Calculations on a w-AlN(0001) capacitor (Pt(111) electrodes, shorted, V = 0) (thickness = 16 cation planes, misfit strain applied to the fcc Pt electrodes, abrupt interfaces and a single domain assumed) with PBEsol with a finer k-mesh on r2SCAN+rVV10 geometries (remark: the same calculation in HSE06 missed its lab check; an electrode reconstructed) yield a Schottky barrier for electrons ΦBn (P away from the contact) of 2.98 eV, an n-type Schottky barrier with polarisation pointing towards the interface of 2.99 eV, a p-type Schottky barrier with polarisation pointing away from the interface of 1.25 eV and a Φp (P pointing toward the interface) of 1.23 eV.
With PBEsol with a finer k-mesh on r2SCAN+rVV10 geometries, we obtain for a short-circuited CoAl(001)/AlN(0001)/CoAl(001) capacitor with a wurtzite film and Al-terminated electrodes (film thickness 8 cation planes, CsCl-structured CoAl strained in-plane to match the film, atomically sharp interfaces, single-domain state) (remark: the same calculation in HSE06 missed its lab check) a Schottky barrier for electrons ΦBn (P away from the contact) of 1.40 eV, an n-type Schottky barrier with polarisation pointing towards the interface of 2.40 eV, a p-type Schottky barrier with polarisation pointing away from the interface of 2.85 eV and a Φp (P pointing toward the interface) of 1.85 eV.
With HSE06 band edges on the r2SCAN+rVV10 line-up, we obtain for a shorted capacitor of polar (Pca21) ZrO2 (001) between Re(0001) electrodes (8 cation planes thick, hcp Re strained to fit the film, abrupt single-domain model, polarization counted from cubic fluorite) (remark: this method missed its lab check; the electrode is strained by up to 6.0%) a Schottky barrier for electrons ΦBn (P away from the contact) of 1.92 eV, an n-type Schottky barrier with polarisation pointing towards the interface of 2.51 eV, a p-type Schottky barrier with polarisation pointing away from the interface of 3.66 eV and a Φp (P pointing toward the interface) of 3.06 eV.
With LDA on r2SCAN+rVV10 geometries, we obtain for a tetragonal P42/nmc HfO2 (100) film sandwiched between Mo(110) electrodes under short-circuit conditions (8 cation planes thick, clamped to the polar phase's lattice, pseudocubic indices, fourfold axis in the plane along the polar phase's long axis, bcc Mo strained to fit the film, abrupt single-domain model) (remark: the same calculation in HSE06 missed its lab check) an average electron Schottky barrier of the top and bottom interfaces of 1.11 eV and a hole Schottky barrier φp (top and bottom interface average) of 3.24 eV.
With TASK on r2SCAN+rVV10 geometries, we obtain for a shorted capacitor of polar (Pca21) Hf0.5Zr0.5O2 (001) between Ti-ended TiN(111) electrodes (8 cation planes thick, ordered alloy, rock-salt TiN strained to fit the film, abrupt single-domain model, polarization counted from cubic fluorite, with 1 O removed for each outermost cation at its top interface, polarized away from the top interface) (remark: the same calculation in HSE06 missed its lab check; the film became distorted at an interface) a Schottky barrier for electrons ΦBn (P away from the contact) of 1.34 eV, an n-type Schottky barrier with polarisation pointing towards the interface of 0.65 eV, a p-type Schottky barrier with polarisation pointing away from the interface of 3.97 eV and a Φp (P pointing toward the interface) of 4.66 eV.
Calculations on a short-circuited capacitor of tetragonal P4mm BaTiO3(001) with Ir-terminated IrAl(001) electrodes (16 cation planes thick, ending in TiO2 below and BaO above, CsCl-type IrAl strained to fit the film, abrupt single-domain model, polarized away from the top interface) with spin-polarized r2SCAN+rVV10 on geometries relaxed without spin (remark: the same calculation in HSE06 missed its lab check; the electrode is strained by up to 6.2%; carriers spilled into the film in r2SCAN+rVV10, so barriers and fields reflect a pinned band edge, not the interface) yield a Schottky barrier for electrons ΦBn (P away from the contact) of -0.21 eV, an n-type Schottky barrier with polarisation pointing towards the interface of -0.11 eV, a p-type Schottky barrier with polarisation pointing away from the interface of 2.44 eV and a Φp (P pointing toward the interface) of 2.34 eV.
With spin-polarized r2SCAN+rVV10 on geometries relaxed without spin, we obtain for a shorted FeCAP made of (111)-oriented Pca21 Hf0.5Zr0.5O2 and (0001)-oriented, tungsten-terminated WN electrodes (6-cation-layer film, cation-ordered, WN electrodes (NiAs structure) strained to the film's lattice, monodomain, sharp interfaces, polarization referenced to the cubic fluorite phase) (remark: the same calculation in HSE06 missed its lab check) a Schottky barrier for electrons ΦBn (P away from the contact) of 1.35 eV, an n-type Schottky barrier with polarisation pointing towards the interface of 1.97 eV, a p-type Schottky barrier with polarisation pointing away from the interface of 3.22 eV and a Φp (P pointing toward the interface) of 2.60 eV.
With spin-polarized r2SCAN+rVV10 on geometries relaxed without spin, we obtain for a shorted capacitor of wurtzite AlN (0001) between NiO2-ended LaNiO3(001) electrodes (8 cation planes thick, cubic perovskite LaNiO3 strained to fit the film, single domain) (remark: the same calculation in HSE06 missed its lab check; an electrode reconstructed; an interface reacted; sensitive to spin) a Schottky barrier for electrons ΦBn (P away from the contact) of 3.47 eV, an n-type Schottky barrier with polarisation pointing towards the interface of 3.32 eV, a p-type Schottky barrier with polarisation pointing away from the interface of 1.46 eV and a Φp (P pointing toward the interface) of 1.61 eV.
Calculations on a short-circuited CoSi2(111)/Al0.67Sc0.33N(0001)/CoSi2(111) capacitor with a wurtzite film and Si-terminated electrodes (8 cation planes thick, ordered alloy with zigzag chains of the rarer cation, fluorite-type CoSi2 strained to fit the film, abrupt single-domain model) with HSE06 band edges on the r2SCAN+rVV10 line-up (remark: this method missed its lab check; an electrode reconstructed) yield a Schottky barrier for electrons ΦBn (P away from the contact) of 1.32 eV, an n-type Schottky barrier with polarisation pointing towards the interface of 1.49 eV, a p-type Schottky barrier with polarisation pointing away from the interface of 2.91 eV and a Φp (P pointing toward the interface) of 2.74 eV.
Calculations on a shorted capacitor of polar (Pca21) ZrO2 (111) between W(111) electrodes (6 cation planes thick, bcc W strained to fit the film, abrupt single-domain model, polarization counted from cubic fluorite) with r2SCAN+rVV10 (remark: the same calculation in HSE06 missed its lab check; the electrode is strained by up to 7.2%) yield a Schottky barrier for electrons ΦBn (P away from the contact) of 0.85 eV, an n-type Schottky barrier with polarisation pointing towards the interface of 1.02 eV, a p-type Schottky barrier with polarisation pointing away from the interface of 3.58 eV and a Φp (P pointing toward the interface) of 3.41 eV.
With PBEsol on r2SCAN+rVV10 geometries, we obtain for a shorted capacitor of wurtzite Al0.75Sc0.25N (0001) between Ti-ended TiB2(0001) electrodes (8 cation planes thick, ordered alloy with zigzag chains of the rarer cation, AlB2-type TiB2 strained to fit the film, abrupt single-domain model) (remark: the same calculation in HSE06 missed its lab check; the electrode is strained by up to 6.8%) a Schottky barrier for electrons ΦBn (P away from the contact) of 1.00 eV, an n-type Schottky barrier with polarisation pointing towards the interface of 1.38 eV, a p-type Schottky barrier with polarisation pointing away from the interface of 2.65 eV and a Φp (P pointing toward the interface) of 2.27 eV.
Calculations on tetragonal (P4mm) KNbO3(001) sandwiched between short-circuited Pt(001) electrodes (17 cation planes thick, ending in KO, fcc Pt strained to fit the film, abrupt single-domain model) with RPBE on r2SCAN+rVV10 geometries (remark: the same calculation in HSE06 missed its lab check; a band edge may be pinned at the Fermi level) yield a Schottky barrier for electrons ΦBn (P away from the contact) of 1.05 eV, an n-type Schottky barrier with polarisation pointing towards the interface of 0.27 eV, a p-type Schottky barrier with polarisation pointing away from the interface of 0.59 eV and a Φp (P pointing toward the interface) of 1.37 eV.
Calculations on an m-phase (P21/c) ZrO2(001) capacitor with Mo(110) top and bottom electrodes shorted together (8 cation planes thick, clamped to the polar phase's lattice, twofold axis a along the polar phase's long axis, bcc Mo strained to fit the film, abrupt single-domain model) with RPBE on r2SCAN+rVV10 geometries (remark: the same calculation in HSE06 missed its lab check) yield an average electron Schottky barrier of the top and bottom interfaces of 0.80 eV and a hole Schottky barrier φp (top and bottom interface average) of 2.96 eV.
With PBEsol on r2SCAN+rVV10 geometries, we obtain for a shorted metal-ferroelectric-metal structure of Pca2_1 Hf0.5Zr0.5O2(111) with Ru(0001) as top and bottom electrodes (6 cation planes thick, ordered alloy, at -1% biaxial strain, hcp Ru strained to fit the film, abrupt single-domain model, polarization counted from cubic fluorite) (remark: the same calculation in HSE06 missed its lab check) a Schottky barrier for electrons ΦBn (P away from the contact) of 1.55 eV, an n-type Schottky barrier with polarisation pointing towards the interface of 1.76 eV, a p-type Schottky barrier with polarisation pointing away from the interface of 2.49 eV and a Φp (P pointing toward the interface) of 2.29 eV.
With PBEsol on r2SCAN+rVV10 geometries, we obtain for a shorted FeCAP made of (001)-oriented Pca21 ZrO2 and (0001)-oriented, tungsten-terminated WN electrodes (8-cation-layer monodomain film, abrupt interfaces, NiAs-type WN electrodes strained to match, cubic fluorite as the polarization reference) (remark: the same calculation in HSE06 missed its lab check; the electrode is strained by up to 6.8%) a Schottky barrier for electrons ΦBn (P away from the contact) of 1.69 eV, an n-type Schottky barrier with polarisation pointing towards the interface of 1.66 eV, a p-type Schottky barrier with polarisation pointing away from the interface of 2.18 eV and a Φp (P pointing toward the interface) of 2.21 eV.
With RPBE on r2SCAN+rVV10 geometries, we obtain for tetragonal (P4mm) BaTiO3(001) sandwiched between short-circuited Al(001) electrodes (17 cation planes thick, ending in TiO2, fcc Al strained to fit the film, abrupt single-domain model) (remark: the same calculation in HSE06 missed its lab check; carriers spilled into the film in r2SCAN+rVV10, so barriers and fields reflect a pinned band edge, not the interface) a Schottky barrier for electrons ΦBn (P away from the contact) of -0.23 eV, an n-type Schottky barrier with polarisation pointing towards the interface of -0.22 eV, a p-type Schottky barrier with polarisation pointing away from the interface of 2.12 eV and a Φp (P pointing toward the interface) of 2.11 eV.
Calculations on a wurtzite AlN(0001) thin film sandwiched between VN(001) electrodes under short-circuit conditions (single-domain slab with 8 cation planes, VN in the NaCl structure strained to fit it, atomically abrupt interfaces) with LDA on r2SCAN+rVV10 geometries (remark: the same calculation in HSE06 missed its lab check; the electrode is strained by up to 7.3%; an electrode reconstructed; sensitive to spin) yield a Schottky barrier for electrons ΦBn (P away from the contact) of 1.78 eV, an n-type Schottky barrier with polarisation pointing towards the interface of 1.90 eV, a p-type Schottky barrier with polarisation pointing away from the interface of 2.55 eV and a Φp (P pointing toward the interface) of 2.43 eV.
Calculations on a shorted SrMoO3(001)/PbZr0.5Ti0.5O3(001)/SrMoO3(001) MFM stack (tetragonal P4mm ferroelectric, SrO electrode termination) (17 cation planes thick, ending in (Zr,Ti)O2, ordered alloy, cubic perovskite SrMoO3 strained to fit the film, abrupt single-domain model) with PBEsol on r2SCAN+rVV10 geometries (remark: the same calculation in HSE06 missed its lab check; carriers spilled into the film in r2SCAN+rVV10, so barriers and fields reflect a pinned band edge, not the interface) yield a Schottky barrier for electrons ΦBn (P away from the contact) of 1.09 eV, an n-type Schottky barrier with polarisation pointing towards the interface of -0.49 eV, a p-type Schottky barrier with polarisation pointing away from the interface of 1.34 eV and a Φp (P pointing toward the interface) of 2.91 eV.
Calculations on a w-AlN(0001) capacitor (Mo(110) electrodes, shorted, V = 0) (sharp-interface monodomain model, 8 cation planes, Mo (bcc, Im-3m) strained to the film's in-plane cell) with LDA on r2SCAN+rVV10 geometries (remark: the same calculation in HSE06 missed its lab check) yield a Schottky barrier for electrons ΦBn (P away from the contact) of 1.95 eV, an n-type Schottky barrier with polarisation pointing towards the interface of 2.53 eV, a p-type Schottky barrier with polarisation pointing away from the interface of 2.39 eV and a Φp (P pointing toward the interface) of 1.81 eV.
Calculations on a shorted capacitor of wurtzite GaN (0001) between CoAl(110) electrodes (8 cation planes thick, CsCl-type CoAl strained to fit the film, abrupt single-domain model) with PBEsol with a finer k-mesh on r2SCAN+rVV10 geometries (remark: the same calculation in HSE06 missed its lab check; sensitive to spin; in GaN, electron barriers came out too high and hole barriers too low) yield a Schottky barrier for electrons ΦBn (P away from the contact) of 0.40 eV, an n-type Schottky barrier with polarisation pointing towards the interface of 1.14 eV, a p-type Schottky barrier with polarisation pointing away from the interface of 1.50 eV and a Φp (P pointing toward the interface) of 0.76 eV.
Calculations on a shorted metal-ferroelectric-metal structure of Pca2_1 Hf0.5Zr0.5O2(001) with W(110) as top and bottom electrodes (8 cation monolayers of ordered alloy, misfit taken up by straining the bcc W, abrupt interfaces, no domain walls, 1/2 ML of N added at the top interface (ML = one per outermost cation), downward polarization referred to cubic fluorite) with LDA on r2SCAN+rVV10 geometries (remark: the same calculation in HSE06 missed its lab check) yield a Schottky barrier for electrons ΦBn (P away from the contact) of 1.49 eV, an n-type Schottky barrier with polarisation pointing towards the interface of 1.57 eV, a p-type Schottky barrier with polarisation pointing away from the interface of 2.51 eV and a Φp (P pointing toward the interface) of 2.44 eV.
Calculations on tetragonal (P4mm) PbTiO3(001) sandwiched between short-circuited Pt(001) electrodes (17 cation planes thick, ending in PbO, fcc Pt strained to fit the film, abrupt single-domain model, with La in place of all the outermost cations at its top interface, polarized away from the top interface) with r2SCAN+rVV10 (remark: the same calculation in HSE06 missed its lab check; a band edge is near the Fermi level in r2SCAN+rVV10, so carriers may spill into the film) yield a Schottky barrier for electrons ΦBn (P away from the contact) of 1.80 eV, an n-type Schottky barrier with polarisation pointing towards the interface of 0.95 eV, a p-type Schottky barrier with polarisation pointing away from the interface of 0.22 eV and a Φp (P pointing toward the interface) of 1.07 eV.
Calculations on a shorted SrNbO3(001)/KNbO3(001)/SrNbO3(001) MFM stack (tetragonal P4mm ferroelectric, SrO electrode termination) (17 cation layers, NbO2-terminated, cubic perovskite SrNbO3 strained to match the film, abrupt interfaces, single domain) with PBEsol with a finer k-mesh on r2SCAN+rVV10 geometries (remark: the same calculation in HSE06 missed its lab check; sensitive to the k-mesh; carriers spilled into the film in r2SCAN+rVV10, so barriers and fields reflect a pinned band edge, not the interface; rough, as the potential in the film isn't linear) yield a Schottky barrier for electrons ΦBn (P away from the contact) of -0.42 eV, an n-type Schottky barrier with polarisation pointing towards the interface of -0.39 eV, a p-type Schottky barrier with polarisation pointing away from the interface of 1.95 eV and a Φp (P pointing toward the interface) of 1.91 eV.
Calculations on a shorted capacitor of polar (Pca21) Hf0.5Zr0.5O2 (001) between Au(111) electrodes (8 cation planes thick, ordered alloy, fcc Au strained to fit the film, abrupt single-domain model, polarization counted from cubic fluorite) with HSE06 band edges on the r2SCAN+rVV10 line-up (remark: this method missed its lab check; an electrode reconstructed) yield a Schottky barrier for electrons ΦBn (P away from the contact) of 3.30 eV, an n-type Schottky barrier with polarisation pointing towards the interface of 3.28 eV, a p-type Schottky barrier with polarisation pointing away from the interface of 2.53 eV and a Φp (P pointing toward the interface) of 2.55 eV.
Calculations on a wurtzite-phase Al0.67Sc0.33N (0001) layer between two grounded Zr (0001) contacts (8 cation monolayers, zigzag-chain minority-cation order, hcp Zr epitaxially strained to the film, single-domain state) with self-consistent HSE06 on r2SCAN+rVV10 geometries (remark: the same calculation in HSE06 missed its lab check; an interface reacted; a hybrid is unreliable in the metal) yield a Schottky barrier for electrons ΦBn (P away from the contact) of 0.53 eV, an n-type Schottky barrier with polarisation pointing towards the interface of 0.59 eV, a p-type Schottky barrier with polarisation pointing away from the interface of 3.62 eV and a Φp (P pointing toward the interface) of 3.56 eV.
With PBEsol on r2SCAN+rVV10 geometries, we obtain for a w-Al0.67Sc0.33N(0001) capacitor (Pt(111) electrodes, shorted, V = 0) (8 cation planes thick, ordered alloy with zigzag chains of the rarer cation, fcc Pt strained to fit the film, abrupt single-domain model, with Al in place of all the outermost cations at its top interface, polarized toward the top interface) (remark: the same calculation in HSE06 missed its lab check) a Schottky barrier for electrons ΦBn (P away from the contact) of 1.43 eV, an n-type Schottky barrier with polarisation pointing towards the interface of 1.59 eV, a p-type Schottky barrier with polarisation pointing away from the interface of 1.32 eV and a Φp (P pointing toward the interface) of 1.17 eV.
Calculations on a polar o-phase (Pca21) Hf0.5Zr0.5O2 (111) layer between two grounded Rh (111) contacts (8-cation-plane slab with ordered cations, fcc Rh epitaxially strained to the slab, atomically abrupt contacts, no domain walls, zero of polarization at cubic fluorite) with RPBE on r2SCAN+rVV10 geometries (remark: the same calculation in HSE06 missed its lab check) yield a Schottky barrier for electrons ΦBn (P away from the contact) of 1.86 eV, an n-type Schottky barrier with polarisation pointing towards the interface of 1.96 eV, a p-type Schottky barrier with polarisation pointing away from the interface of 2.28 eV and a Φp (P pointing toward the interface) of 2.18 eV.
With RPBE on r2SCAN+rVV10 geometries, we obtain for a shorted capacitor of tetragonal (P4mm) BaTiO3 (001) between Pt(001) electrodes (21 cation planes thick, ending in TiO2, fcc Pt strained to fit the film, abrupt single-domain model) (remark: the same calculation in HSE06 missed its lab check; carriers spilled into the film in r2SCAN+rVV10, so barriers and fields reflect a pinned band edge, not the interface) a Schottky barrier for electrons ΦBn (P away from the contact) of 0.28 eV, an n-type Schottky barrier with polarisation pointing towards the interface of -0.25 eV, a p-type Schottky barrier with polarisation pointing away from the interface of 1.61 eV and a Φp (P pointing toward the interface) of 2.15 eV.
Calculations on a shorted capacitor of wurtzite GaN (0001) between W(110) electrodes (8 cation planes thick, bcc W strained to fit the film, single domain) with LDA on r2SCAN+rVV10 geometries (remark: the same calculation in HSE06 missed its lab check; an interface reacted; a band edge is near the Fermi level in r2SCAN+rVV10, so carriers may spill into the film; in GaN, electron barriers came out too high and hole barriers too low) yield a Schottky barrier for electrons ΦBn (P away from the contact) of 0.13 eV, an n-type Schottky barrier with polarisation pointing towards the interface of 1.08 eV, a p-type Schottky barrier with polarisation pointing away from the interface of 1.82 eV and a Φp (P pointing toward the interface) of 0.87 eV.
Calculations on a shorted FeCAP made of (001)-oriented Pca21 Hf0.5Zr0.5O2 and (111)-oriented, carbon-terminated TaC electrodes (8 cation planes thick, ordered alloy, rock-salt TaC strained to fit the film, single domain, polarization counted from cubic fluorite) with PBEsol with a finer k-mesh on r2SCAN+rVV10 geometries (remark: the same calculation in HSE06 missed its lab check; an electrode reconstructed; an interface reacted) yield a Schottky barrier for electrons ΦBn (P away from the contact) of 1.91 eV, an n-type Schottky barrier with polarisation pointing towards the interface of 2.10 eV, a p-type Schottky barrier with polarisation pointing away from the interface of 2.18 eV and a Φp (P pointing toward the interface) of 2.00 eV.
Calculations on a short-circuited capacitor of tetragonal P42/nmc ZrO2(100) with Ti-terminated TiN(111) electrodes (8 cation planes thick, clamped to the polar phase's lattice, pseudocubic indices, fourfold axis in the plane along the polar phase's long axis, rock-salt TiN strained to fit the film, abrupt single-domain model) with RPBE on r2SCAN+rVV10 geometries (remark: the same calculation in HSE06 missed its lab check; a band edge is near the Fermi level in r2SCAN+rVV10, so carriers may spill into the film) yield an average electron Schottky barrier of the top and bottom interfaces of 0.20 eV and a hole Schottky barrier φp (top and bottom interface average) of 3.95 eV.
Calculations on a w-Al0.67Sc0.33N(0001) capacitor (Mo(110) electrodes, shorted, V = 0) (8 cation planes thick, ordered alloy with zigzag chains of the rarer cation, bcc Mo strained to fit the film, abrupt single-domain model, with 2/3 N added for each outermost cation at its top interface, polarized away from the top interface) with PBEsol with a finer k-mesh on r2SCAN+rVV10 geometries (remark: the same calculation in HSE06 missed its lab check; an electrode reconstructed) yield a Schottky barrier for electrons ΦBn (P away from the contact) of 1.47 eV, an n-type Schottky barrier with polarisation pointing towards the interface of 1.09 eV, a p-type Schottky barrier with polarisation pointing away from the interface of 1.27 eV and a Φp (P pointing toward the interface) of 1.64 eV.